Simulation summary

When Mg6TaNbN6 (Amm2) is calculated with GGA-PBEsol, the mean interatomic distance between niobium and its 3 nearest neighbouring atoms is 1.927 Å.